Calculated properties

Task: estimate the ωB97M-V//ωB97X-D3(BJ) result for the gas-phase dissociative ionization e⁻ + Y(vinyl)3 → Y(vinyl)2⁺ + C2H3 + 2 e⁻ (remark: not checked against measurements).
Answer: thermochemical threshold energy at 0 K 8.85 eV

Q: What does RPBE//r2SCAN+rVV10 give for the reaction Si2H5* → SiH2* + SiH3* (decomposition of an adsorbed fragment; the group's SiH3 moves to a surface Si atom that is two bonds from its site, and its Si atom bonds to a surface Ge atom that is two bonds from its site) at the two atoms of one dimer (Si-Si2H5 and Si-H) on otherwise clean Si<sub>0.5</sub>Ge<sub>0.5</sub>(001)-(2×1) strained to the Si lattice constant (−2.0%) (slab model with a 2.36 nm² lateral cell) (remark: r2SCAN+rVV10 missed its lab check on barriers; a lower path may exist; one random arrangement of the alloy; the reference surface isn't in its lowest form)?
A: The activation barrier (largest rise from a minimum to a saddle) is 1.89 eV.

Q: What does PBEsol on r2SCAN+rVV10 geometries give for an unsupported (100) nanosheet comprising 8 cationic layers of t-Hf<sub>0.5</sub>Zr<sub>0.5</sub>O<sub>2</sub> (P42/nmc) (1 HCl adsorbed on each side of the slab per 37 Å² cell, Hf and Zr on alternating planes, indexed to a 3.6 × 3.6 × 5.2 Å bulk cell) (remark: not checked against measurements; sensitive to the arrangement of H)?
A: The magnitude of the difference between its faces' vacuum levels is 0.00 eV.

Task: estimate the transition-state theory on HSE06-D3(BJ)//r2SCAN+rVV10 result for the reaction O-WF5* + H2O → O-WF4(OH)* + HF (co-reactant's ligand exchange; following O-H* + WF6 → O-WF5* + HF; the grafted W is bonded to one O of the surface) on hydroxylated α-Al<sub>2</sub>O<sub>3</sub>(0001) surface with 15.3 nm⁻² of bridging OH (simulation box cross-sectional area: 1.37 nm2) (remark: r2SCAN+rVV10 missed its lab check on barriers).
Answer: log10 of the rate of crossing the barrier in s⁻¹ (from the gas at 1 Torr, per free site, 100 °C) -4.7, log10 of the rate of crossing the barrier in s⁻¹ (from the gas at 1 Torr, per free site, 200 °C) -3.6, log10 of the rate of crossing the barrier in s⁻¹ (from the gas at 1 Torr, per free site, 300 °C) -2.8, log10 of the rate of crossing the barrier in s⁻¹ (from the gas at 1 Torr, per free site, 400 °C) -2.3, log10 of the rate constant of crossing the barrier in s⁻¹ (from the adsorbed state, 100 °C) -2.7 and log10 of the rate constant of crossing the barrier in s⁻¹ (from the adsorbed state, 200 °C) 0.2

Task: estimate the transition-state theory on RPBE with PBEsol's prefactor result for a single Au adatom at a close-packed step of Ta(110) (remark: the same calculation in r2SCAN+rVV10 missed its lab check on barriers; the prefactor is assumed, and may be tenfold off).
Answer: rate per path of descending the step by exchange (25 °C) 1.3e-05 s⁻¹, rate per path of descending the step by exchange (100 °C) 0.032 s⁻¹, rate per path of descending the step by exchange (250 °C) 220 s⁻¹ and rate per path of descending the step by exchange (400 °C) 31000 s⁻¹

Task: estimate the r2SCAN meta-GGA result for an O atom (bonded to 4 Zn; 2.39 Å from the defect) at interstitial H (charge -1; as H on metal; nearest metals Zn at 1.7 Å, Zn at 1.8 Å, Zn at 2.2 Å, Zn at 2.7 Å and Zn at 2.7 Å) in In-Zn-O in the amorphous phase (In:Zn at. ratio 1:5) (remark: such values missed their lab check; a learned potential made the glass; usually not the lowest form at this charge).
Answer: quadrupole coupling C_Q of ¹⁷O -1.49 MHz and field-gradient asymmetry η 0.84

Q: What does HSE06 hybrid DFT give for a complex of a substitutional magnesium impurity at the aluminum site and a substitutional hafnium impurity at the aluminum site in AlN (charge -1, spin 1/2, about Cs symmetry, nucleus: N with 4 Al at 1.87 to 1.90 Å, 3.55 Å from the atom with the most spin) (remark: the sign means little, as η is near 1)?
A: The quadrupole coupling eQVzz/h of ¹⁴N is 0.12 MHz and the field-gradient asymmetry η is 0.91.

Q: What does HSE06 hybrid DFT give for V_Si near the Si<sub>4</sub>O<sub>5</sub>N<sub>2</sub>/Si(001) interface (depth 7.7 Å in Si (interface 1), site coordinated by 4 Si) (remark: one site in one model; shallow levels aren't counted; a nearby site is lower; a lower state of another sort isn't counted; a broken-symmetry spin state)?
A: The stable charge with the Fermi level at the VBM of Si is 1 e and the stable charge with the Fermi level at the CBM of Si is -2 e.